Within HSE06, InSbS4 (P2/m) is found to have a computed band-gap energy of 1.13 eV.
Within HSE06, the (1 0 0) facet of SrCuGa2Al (I-4m2) (4.2 Å thick film) is found to have a computed band-gap energy of 0.00 eV.
Within HISS, the (0 1 0) facet of Y5ScN6 (C2/m) (15.3 Å thick film) is found to have a computed band-gap energy of 1.49 eV.
The (0 0 1) facet of KAuS3 (C2/c) (3.4 Å thick film) was studied in r2SCAN, where its computed band-gap energy equals 2.52 eV.
An atomically thin sheet of Li2H6PtO6 (P-3) (2L) was studied in r2SCAN, where its computed band-gap energy equals 3.37 eV.
The (11-20) facet of CaYPt4In2 (P-6m2) (4.5 Å thick film) was studied in HSE12, where its computed band-gap energy equals 0.00 eV.
SnGe2Si2C (Cm) was studied in LDA, where its computed band-gap energy equals 0.00 eV.
The (1 1 0) facet of Mg3BN3 (P4/mmm) (6.5 Å thick film) was studied in BLYP, where its computed band-gap energy equals 0.73 eV.